Calculated properties

When the reaction [C7H17NO2Si]H* + Ru(EtCp)2 → [C7H17NO2Si]Ru(EtCp)* + EtCpH (Ru(EtCp)2 = bis(ethylcyclopentadienyl)ruthenium) at a full inhibitor layer of (3-aminopropyl)triethoxysilane (bound by APTES + H* → SiC7H18NO2* + C2H6O; 0.7 per nm²) on methylated amorphous SiO₂ with 2.8 Si-CH₃/nm² and 1.4 OH/nm² (model of SiOCH) (1.45 nm² slab cell, gas phase at 10 Pa) is calculated with transition-state theory on r²SCAN+rVV10 (remark: not checked against measurements; an unconfirmed saddle; one patch of a glass that a learned potential made; the separated products may be too high; the slab may have a lower form; with estimated vibrations), the log₁₀ of the net reaction rate per surface site (s⁻¹) at 150 °C, side reactions ignored is -22.3, the log₁₀ of the net reaction rate per surface site (s⁻¹) at 250 °C, side reactions ignored is -17.2 and the log₁₀ of the net reaction rate per surface site (s⁻¹) at 350 °C, side reactions ignored is -13.8.
We ran transition-state theory on rev-vdW-DF2//r²SCAN+rVV10 on the reaction Si2H6 → SiH2(SiH3)* + H* (with one of the surface's OH pulled off it and onto the Si, so that the unit has no bond to the surface) on OH-terminated amorphous Al₂O₃ (7.2 OH nm⁻²) (1.11 nm² slab cell, gas phase at 10 Pa) (remark: this method missed its lab check on sticking probabilities; a lower path may exist; includes a surface proton's move; one patch of a glass that a learned potential made; the saddle may be that of another motion; the slab has a lower form; with estimated vibrations) and found that its log10(k/s⁻¹) from the adsorbed state at 250 °C is -1.1.
When the reaction Ru(tmm)(CO)3 → Ru(tmm)(CO)2* + CO* (Ru(tmm)(CO)3 = tricarbonyl(trimethylenemethane)ruthenium) at a full inhibitor layer of acetone (bound by acetone → C3H5O* + ½ H2; 4.4 per nm²) on bare Ru(0001) (1.57 nm² cell) is calculated with r²SCAN+rVV10 (remark: not checked against measurements; the inhibitors move aside, over an unknown barrier), the energy of the adsorbed products relative to the separated reactants is -2.25 eV.
When the reaction [C2H6N]* + Ru(tmm)(CO)3 → [C2H6N]Ru(tmm)(CO)2* + CO (Ru(tmm)(CO)3 = tricarbonyl(trimethylenemethane)ruthenium) at a full inhibitor layer of (dimethylamino)trimethylsilane (bound by SiMe3(NMe2) → SiC3H9* + C2H6N*; 0.8 per nm²) on unpassivated a-HfO₂ slab without adsorbates (1.19 nm² supercell) is calculated with ωB97M-V//r²SCAN+rVV10 (remark: not checked against measurements; an unconfirmed saddle; one patch of a glass that a learned potential made), the transition-state energy relative to the separated reactants is 1.09 eV and the reaction barrier from the adsorbed state is 2.13 eV.
We ran transition-state theory on optB88-vdW//r²SCAN+rVV10 on the reaction C2H5S2* → C2H4S + SH* at a full inhibitor layer of 1,2-ethanedithiol (bound by ethanedithiol → C2H5S2* + ½ H2; 6.1 per nm²) on bare Cu(111) (1.48 nm² cell) (remark: r2SCAN+rVV10 missed its lab check on layers' densities and losses; its electronic state is in doubt; with estimated vibrations) and found that its Arrhenius activation energy for the forward reaction (250 °C) is 1.77 eV, its decadic logarithm of the rate constant for the forward step in s⁻¹ at 250 °C is -3.8 and its common logarithm of the rate coefficient for the reverse process (per second) at 250 °C is 4.7.
When the reaction [C8H18O3P]H* + Hf(NMe2)4 → [C8H18O3P]Hf(NMe2)3* + HNMe2 (Hf(NMe2)4 = tetrakis(dimethylamido)hafnium) at a full inhibitor layer of octylphosphonic acid (bound by OctPO3H2 → PC8H18O3* + ½ H2; 5.4 per nm²) on bare (110) face of tungsten (1.48 nm² supercell) is calculated with r²SCAN+rVV10 (remark: not checked against measurements; from a constrained structure, not a true saddle), the transition-state energy relative to the separated reactants is 8.10 eV and the reaction barrier from the adsorbed state is 8.70 eV.
When the reaction MoOF3* + H2 → MoHF3(OH)* on TiN(111) with a full layer of O in the places of the next N, and H on one O in three, carrying the product of O-H* + MoOF₄ → O-MoOF₃* + HF (0.93 nm² slab cell, gas phase at 10 Pa) is calculated with transition-state theory on r²SCAN+rVV10 (remark: not checked against measurements; with estimated vibrations), the log10 of the prefactor of the reaction from the adsorbed state in s⁻¹ at 250 °C is 9.7 and the log10(k/s⁻¹) from the adsorbed state at 250 °C is -5.8.
When the reaction MoO2Cl2 → MoO2Cl* + Cl* at a full inhibitor layer of acetylacetone (enol) (bound by Hacac + OH* → C5H7O2* + H2O; 2.8 per nm²), less one molecule per cell, on wurtzite CoO(0001) with 5.7 bridging OH per nm² (a model of cobalt's native oxide) (1.40 nm² cell) is calculated with optB88-vdW//r²SCAN+rVV10 (remark: not checked against measurements; this method nearly closes the oxide's gap), the energy of the adsorbed products relative to the separated reactants is -2.71 eV.